Simulation summary

| Formula | Space group | System | Theory | Remark | Result |
|---|---|---|---|---|---|
| layered hexagonal (held flat) GaN with Ca on 33.3% of the cation sites and Nb on 16.7% of the cation sites | - | stress-free, one quasi-random Ga24Ca16Nb8N48 cell | LDA | not checked against measurements | cell length a 3.641 Å; unit-cell edge c 4.455 Å |
| zinc-blende InP | F-43m | Hf migration by the vacancy mechanism, path: the lowest for long-range travel, on In's site, paired with a vacancy of In, charge -2 | HSE06 | the same calculation in r2SCAN missed its lab check | ΔP_min, lowest principal value of the transition-state elastic dipole tensor less the orientational average of the ground-state one (P > 0 for expansion) -3.6 eV; middle principal value of the elastic dipole difference between the transition state and the orientational average of the ground state, positive for expansion 0.4 eV; maximum eigenvalue of the elastic dipole difference P_saddle − ⟨Pgs⟩, with ⟨ ⟩ the average over orientations (positive = expansive) 4.2 eV |
| wurtzite GaN | P63mc | Cd on Ga's site next to interstitial Li, charge +1, spin 1/2, about Cs symmetry, nucleus: Li with 3 N at 1.97 Å, 5 Ga at 2.34 to 2.41 Å and 1 Cd at 2.40 Å, part of the defect, 3.95 Å from the atom with the most spin | HSE06 | - | smallest-magnitude principal component of the ⁷Li HFC tensor 0.28 MHz; intermediate-magnitude principal value of the ⁷Li hyperfine tensor -0.32 MHz; largest-magnitude principal component of the ⁷Li HFC tensor -0.74 MHz |
| gas-phase reaction Ru(chd)(CO)2 + Si(OH)(NH2)3 → RuH(OSi(NH2)3)(chd)(CO)2 | - | second reactant: a molecular model of a silanol on nitride; surface modeled: silicon nitride; chd: 1,3-cyclohexadiene | ωB97X-D3(BJ) | the new group bends back onto the metal, which a surface may not allow | ΔZPE of reaction 2.9 kJ/mol |
| parallel bilayer of CdCl2 in AbC CaB stacking | - | bottom-up stacking notation, uppercase anions | LDA | not checked against measurements | ΔE relative to AbC AbC stacking 44.27 meV per unit cell; interlayer distance between facing atomic planes 3.526 Å |
| Ta₄N₅ | I4/m | Ga at an interstitial site | optB86b-vdW on r2SCAN geometries | not checked against measurements | heat of solution of Ga from bulk gallium 2.95 eV |
| F on O's site in amorphous In-Ga-Zn oxide (In:Ga:Zn = 4:1:1) | - | at an O site originally bonded to In at 2.05 Å, In at 2.18 Å, In at 2.26 Å, In at 2.46 Å | r2SCAN | a learned potential made the glass; not checked against measurements; one site in one model | ΔE_rxn of O vacancy filling (½F₂ reference, charge +2 → +1, EF = EC, negative when favored) -3.37 eV |
| HfZrO4 | Pc | Co on Hf's site, polar orthorhombic phase, Hf and Zr in alternate (001) planes, charge +1, spin 1, about C1 symmetry, nucleus: Hf with 7 O at 2.01 to 2.55 Å, 4.09 Å from the atom with the most spin | DD-PBE0 on HSE06 geometries | hardly checked against measurements for such a metal; a lower, rearranged state exists; the ground state is unsure; the isotropic part lacks core polarization | A_iso(¹⁷⁷Hf) -3.27 MHz; dipolar ¹⁷⁷Hf hyperfine coupling constant T (A∥ = a_iso + 2T) -0.14 MHz |